{"formula": "CsRbC2", "sg": "Pnma", "xc": "r2SCAN meta-GGA", "electron effective mass along [010] [mₑ]": 1.0, "electron effective mass along [100] [mₑ]": 1.1, "effective electron mass in the c direction [mₑ]": 4.2}
{"formula": "monoclinic MoNaKO4", "sg": "P21/m", "xc": "r2SCAN meta-GGA", "electron effective mass at 17° from the a axis [mₑ]": 3.6, "electron effective mass along [010] [mₑ]": 6.5, "electron m* at 17° relative to the a–b plane normal [mₑ]": 8.7}
{"formula": "NaAc3Co2O9", "sg": "P321", "xc": "r2SCAN+U", "electron mass m* in the basal (ab) plane [mₑ]": 0.89, "effective electron mass in the c direction [mₑ]": 14}
{"formula": "monoclinic CaCrO5P", "sg": "C2/c", "xc": "r2SCAN+U", "electron effective mass along [010] [mₑ]": 17, "electron effective mass at 5° from the a axis [mₑ]": 20}
{"formula": "NaBaPaO4", "sg": "Imma", "xc": "r2SCAN meta-GGA", "electron effective mass along [010] [mₑ]": 3.1, "electron effective mass along [100] [mₑ]": 3.4, "effective electron mass in the c direction [mₑ]": 6.3}
{"formula": "Cs3K3CdCl8", "sg": "R-3m", "xc": "r2SCAN+rVV10", "electron mass m* in the basal (ab) plane [mₑ]": 0.54, "effective electron mass in the c direction [mₑ]": 0.56}
{"formula": "rhombohedral LaPb2SbO6", "sg": "R-3", "xc": "r2SCAN meta-GGA", "electron mass m* in the basal (ab) plane [mₑ]": 0.53, "effective electron mass in the c direction [mₑ]": 0.38}
{"formula": "rhombohedral BaBiO3 (barium bismuthate)", "sg": "R3", "xc": "r2SCAN meta-GGA", "electron mass m* in the basal (ab) plane [mₑ]": 3.2, "effective electron mass in the c direction [mₑ]": 2.3}
{"formula": "monoclinic Au2BaGeTe2Se2", "sg": "C2", "xc": "r2SCAN+rVV10", "electron effective mass at 3° from the c axis [mₑ]": 0.51, "electron effective mass along [010] [mₑ]": 0.67, "effective electron mass at 3° to the a* axis [mₑ]": 0.90}
{"formula": "rhombohedral RuTlCl6", "sg": "R-3m", "xc": "r2SCAN+rVV10", "electron mass m* in the basal (ab) plane [mₑ]": 12, "effective electron mass in the c direction [mₑ]": 4.6}
{"formula": "triclinic C14H8Cl4N2OS", "sg": "P-1", "xc": "r2SCAN+rVV10", "effective electron mass at 9° to the a* axis [mₑ]": 3.2, "effective mass of electrons at an angle of 9° to the crystallographic b axis [mₑ]": 20}
{"formula": "tetragonal PuPaN2Se", "sg": "I4mm", "xc": "r2SCAN meta-GGA", "electron mass m* in the basal (ab) plane [mₑ]": 1.2, "effective electron mass in the c direction [mₑ]": 6.1}